First-principles data

crystal & space group & method & work function [eV] \\
\hline
(0001)-oriented rhombohedral ScBr surface & R-3m & r2SCAN+D4 & 4.31 \\